Simulation summary

1. diamond cubic Si (Fd-3m, No. 227), substitutional S dopant complexed with a F interstitial, charge 0, spin 1/2, about Cs symmetry, nucleus: Si with 1 S at 2.31 Å and 3 Si at 2.33 to 2.36 Å, 3.96 Å from the atom with the most spin: HSE (remark: probably depends on the cell's size; sensitive to the k-mesh; the isotropic part lacks core polarization) principal ²⁹Si hyperfine value (smallest in size) -1.63 MHz, principal ²⁹Si hyperfine value (middle in size) -1.70 MHz, principal ²⁹Si hyperfine value (largest in size) -18.4 MHz
2. 4H-CSi, substitutional Mg impurity at the Si site complexed with a substitutional Mg impurity at the Si site, 4H polytype, charge 0, spin 2, on the hexagonal site of Si and the quasi-cubic site of Si, about C1 symmetry, nucleus: Si with 4 C at 1.84 to 1.88 Å, 3.89 Å from the atom with the most spin: HSE (remark: a state with opposed spins is lower; the ground state is unsure; the isotropic part lacks core polarization) principal ²⁹Si hyperfine value (smallest in size) 13.1 MHz, principal ²⁹Si hyperfine value (middle in size) 13.4 MHz, principal ²⁹Si hyperfine value (largest in size) 14.0 MHz